DFT results

reaction Mo((CH3)3CN)2Cl2(g) + 1/3 O3(g) → Mo(s) + 2 CH3C(CH3)NH(g) + 1/2 C2H4(g) + CO(g) + 2 HCl(g); CCSD(T) with measured sublimation enthalpies; enthalpy change of the reaction at 298 K: 0.34 eV
an O vacancy in amorphous In-Zn oxide (In:Zn = 1:5), 150-atom sample no. 5; r²SCAN + transition-state theory (remark: a learned potential made the glass; not checked against measurements); base-10 logarithm of the defect diffusivity in cm²/s at 100 °C, Fermi energy at the conduction band edge, with trapping at charge 0: -17.9; base-10 logarithm of the defect diffusivity in cm²/s at 200 °C, Fermi energy at the conduction band edge, with trapping at charge 0: -14.2; base-10 logarithm of the defect diffusivity in cm²/s at 300 °C, Fermi energy at the conduction band edge, with trapping at charge 0: -11.9; base-10 logarithm of the defect diffusivity in cm²/s at 400 °C, Fermi energy at the conduction band edge, with trapping at charge 0: -10.2
one silver atom incorporated in delta-phase Ni2Si at the silicon lattice site 3.1 Å below the (100) surface terminated by nickel, b < a < c setting; r²SCAN+rVV10 on rescaled rev-vdW-DF2 geometries (remark: the same calculation in rev-vdW-DF2 missed its lab check on pure metals; the clean slab may be magnetic); reaction energy ΔE for host + Ag(s) → Ag-substituted host + Si(s): 3.16 eV
gas-phase electron-impact dissociative ionization C2H + e⁻ → H⁺ + C2 + 2e⁻, parent molecule: ethynyl radical; PBE0-D3(BJ)//ωB97X-D3(BJ) (remark: not checked against measurements); thermochemical threshold at 0 K: 18.58 eV